Simulation summary

Task: estimate the r²SCAN+rVV10 result for the band of the O-H stretch of weakly hydrogen-bonded OH bonded to Si (2 modes per cell) at the reacting site before the step O-HfCl3* + MeNH2 → O-HfCl2(NHMe)* + HCl (earlier: HfCl4 binds at O-H and loses Cl as HCl) on (101)-oriented alpha-cristobalite SiO2 with 4.9 Q3 Si-OH surface sites per nm² (1.6 nm² surface cell) (remark: such values missed their lab check in r2SCAN+rVV10).
Answer: harmonic wavenumber of the lowest mode in the band 3776 cm-1 and harmonic frequency ω of the band's highest-frequency mode 3783 cm-1

Q: What does r²SCAN+rVV10 give for the band of the torsion of CH3 bonded to N (mixed with the skeletal bend at Hf bonded to Ge and three N; Hf-N stretch of N bonded to two C and Hf; 5 modes per cell) at the reacting site after the step Ge-H* + Hf(NMe2)4 → Ge-Hf(NMe2)3* + HNMe2 on Ge(111) slab with a single H atom adsorbed on every top-layer atom (1.2 nm² surface cell) (remark: the product may have lower forms)?
A: The harmonic wavenumber of the lowest mode in the band is 301 cm-1 and the harmonic frequency ω of the band's highest-frequency mode is 360 cm-1.

Q: What does r²SCAN+rVV10 give for the band of the Si-C stretch of CH3 bonded to Si (9 modes per cell) on Si(111)–CH3 at 100% coverage of the Si atop sites (1.2 nm² surface cell)?
A: The harmonic wavenumber of the lowest mode in the band is 657 cm-1 and the harmonic frequency ω of the band's highest-frequency mode is 680 cm-1.

Task: estimate the r²SCAN+rVV10 result for the band of the scissor of NH2 bonded to Si (2 modes per cell) at the reacting site after the step N-H* + Mo(NtBu)2(NMe2)2 → N-Mo(NtBu)2(NMe2)* + HNMe2 on β-phase Si3N4 (0001) surface with areal densities of 6.0 NH2/nm² and 6.0 NH/nm² (1.5 nm² surface cell) (remark: such values missed their lab check in r2SCAN+rVV10; the product may have lower forms).
Answer: harmonic wavenumber of the lowest mode in the band 1531 cm-1 and harmonic frequency ω of the band's highest-frequency mode 1535 cm-1

Task: estimate the r²SCAN+rVV10 result for the band of the umbrella of CH3 bonded to Pt (the lower in wavenumber of 2 such; 2 modes per cell) at the reacting site after the step Pt(MeCp)Me3 → C9H15Pt* + H* (Pt(MeCp)Me3 dissociates at a C-H bond of the ring's methyl) on bare Ir(111) (1.0 nm² cell) (remark: such values missed their lab check in r2SCAN+rVV10; the product may have lower forms).
Answer: harmonic wavenumber of the lowest mode in the band 1228 cm-1 and harmonic frequency ω of the band's highest-frequency mode 1234 cm-1

Q: What does r²SCAN+rVV10 give for the band of the bend of OH bonded to Si (7 modes per cell) at the reacting site before the step O-H* + Hf(NMe2)4 → O-Hf(NMe2)3* + HNMe2 on 4H-SiC(0001) passivated with one OH group per surface silicon (1.0 nm² surface cell) (remark: an idealized termination)?
A: The harmonic wavenumber of the lowest mode in the band is 991 cm-1, the harmonic frequency ω of the band's highest-frequency mode is 1044 cm-1, the band position in the harmonic approximation with the electric vector perpendicular to the surface is 1042 cm-1 and the ν̃_harm for in-plane polarised light is 1037 cm-1.